{"formula": "c-indium oxide", "case": "pair made of a carbon-for-oxygen substitution and a zinc-for-indium substitution, +3 charge state, on the indium site with 6 oxygen neighbors between 2.13 and 2.23 Å", "xc": "r²SCAN", "remark": "such values missed their lab check, which had only other elements", "indium 3d initial-state core-level shift (CLS) in binding energy with respect to the pristine crystal, for the one atom with the lower value among 2 inequivalent types 3.1 Å from the center of the defect [eV]": 1.19, "initial-state chemical shift of the indium 3d binding energy, referenced to the perfect lattice, for the atom with the higher value of 2 distinct kinds lying 3.1 Å from the centre of the defect [eV]": 1.37, "initial-state In 3d core-level binding energy shift relative to the pristine crystal for an atom 3.3 Å from the defect center [eV]": 1.38, "initial-state In 3d BE shift vs. the perfect crystal (avg. of 2 atoms, 3.8 Å from defect center) [eV]": 0.80}